Calculated properties

tetragonal Ru3Pt5 (space group P4/mmm) was studied in DFT (r2SCAN), where its DOS at E_F with SOC equals 1.21 per eV per atom and its cohesive energy including spin-orbit coupling equals 5.48 eV atom⁻¹.
Hf2V3Pt (space group R-3m) was studied in DFT (r2SCAN), where its DOS at E_F with SOC equals 0.82 per eV per atom and its cohesive energy including spin-orbit coupling equals 5.67 eV atom⁻¹.
Within DFT (r2SCAN), orthorhombic PdAgAu6 (space group Amm2) is found to have a DOS at E_F with SOC of 0.32 per eV per atom.
Within DFT (r2SCAN), tetragonal YMnPt6 (space group P4/mmm) is found to have a DOS at E_F with SOC of 0.84 per eV per atom and a cohesive energy including spin-orbit coupling of 5.50 eV atom⁻¹.
Within DFT (r2SCAN), monoclinic SrPtIn (space group P21/m) is found to have a DOS at E_F with SOC of 0.54 per eV per atom.
monoclinic BaAu2As2 (space group P21/m) was studied in DFT (r2SCAN), where its DOS at E_F with SOC equals 0.41 per eV per atom.
Within r2SCAN+U+rVV10, monoclinic Mn3ICl7 (space group Cm) is found to have a DOS at E_F with SOC of 0.18 per eV per atom.
Within DFT (r2SCAN), Pd2PtZn3 (space group P4/mmm) is found to have a DOS at E_F with SOC of 0.19 per eV per atom.
monoclinic K2Ce2PuS6 (space group C2/m) was studied in r2SCAN+rVV10, where its DOS at E_F with SOC equals 1.40 per eV per atom.
Within DFT (r2SCAN), tetragonal TaAgAl2 (space group P4/mmm) is found to have a DOS at E_F with SOC of 0.25 per eV per atom.
Within r2SCAN+rVV10, hexagonal Lu6MoSb2 (space group P-62m) is found to have a DOS at E_F with SOC of 0.27 per eV per atom.
trigonal Hf2Ni3AuAl2 (space group P3m1) was studied in DFT (r2SCAN), where its DOS at E_F with SOC equals 0.23 per eV per atom.
monoclinic Au4Ga2Bi3 (space group C2/m) was studied in DFT (r2SCAN), where its DOS at E_F with SOC equals 0.40 per eV per atom.
tetragonal CaTaNbIr2 (space group I-4m2) was studied in DFT (r2SCAN), where its DOS at E_F with SOC equals 0.54 per eV per atom and its cohesive energy including spin-orbit coupling equals 6.33 eV atom⁻¹.
monoclinic PuGeOSe2 (space group P21/m) was studied in DFT (r2SCAN), where its DOS at E_F with SOC equals 0.75 per eV per atom.
Within DFT (r2SCAN), tetragonal Sc5Ir4Pd (space group P4/mmm) is found to have a DOS at E_F with SOC of 0.29 per eV per atom.